First-principles data

| Compound | Symmetry | Functional | Volume [Å³/atom] |
|---|---|---|---|
| tetragonal Cu₅Pt₃ | P4/mmm, no. 123 | EAM (force field) | 12.3 |